Simulation summary

| Crystal | Method | Total energy with respect to the P63mc structure (form 1) [meV/atom] |
|---|---|---|
| 3C-SiC | PET-OMAD-S (machine-learned potential) | -2.40 |